DFT results

crystal & symmetry & functional & density of states within about 0.4 eV of the Fermi level [states/eV per atom] & spin polarisation near the Fermi level [%] & largest spin moment on one atom [μB] \\
\hline
MoWO$_5$ & Pmma & GGA-PBE & 0.260 & 7.09 & 1.014 \\